At the DFT-r2SCAN level, Ca₄AuGa in C2/c shows a states at Fermi level with spin-orbit coupling of 0.68 per eV per atom. At the r²SCAN+rVV10 shifted to the HSE06 gap level, C8H24AsInSi2 in P-1 shows a refractive index at 589 nm (at 37° from b) of 1.78, a refractive index at 589 nm (at 46° from a) of 1.78 and a refractive index at 589 nm (at 47° from c) of 1.80.